{"formula": "near-interface Ge DB (three Ge back bonds) with extra Cl in GeO₂/Ge(001)", "case": "z = 0.8 Å into Ge, with z = 0 at interface 1", "xc": "HSE06 hybrid DFT", "remark": "one site in one model; the site was built around H, so may be tight; a lower structure may be missing; not checked against measurements", "reaction energy ΔE for passivation with a reservoir of Cl₂ molecules (Fermi level in the middle of the germanium band gap, negative when exothermic) [eV]": -1.16, "passivation energy with HCl, releasing 1/2 H₂ (negative if exothermic, Fermi level at Ge midgap) [eV]": -0.18}
{"formula": "near-interface Ge DB (three Ge back bonds) with extra Cl in SiO₂/Ge(001)", "case": "z = 1.0 Å into Ge, with z = 0 at interface 2", "xc": "HSE06 hybrid DFT", "remark": "one site in one model; the site was built around H, so may be tight; a lower structure may be missing; not checked against measurements", "reaction energy ΔE for passivation with a reservoir of Cl₂ molecules (Fermi level in the middle of the germanium band gap, negative when exothermic) [eV]": -1.41, "passivation energy with HCl, releasing 1/2 H₂ (negative if exothermic, Fermi level at Ge midgap) [eV]": -0.43}
{"formula": "a Ge dangling bond (backed by two Si and one Ge) with added Cl near the interface of SiO2 on relaxed Si0.5Ge0.5(001)", "case": "0.5 Å into the Si0.5Ge0.5 from interface 2", "xc": "r2SCAN meta-GGA", "remark": "one site in one model; the site was built around H, so may be tight; a lower structure may be missing; not checked against measurements", "passivation energy ΔE_pass w.r.t. molecular Cl₂ at EF − E_VBM = Eg/2 in Si₀.₅Ge₀.₅ (< 0 if exothermic) [eV]": -1.74, "passivation energy using HCl, liberating 1/2 H₂, negative when exothermic, with EF at gap centre of Si₀.₅Ge₀.₅ [eV]": -0.78}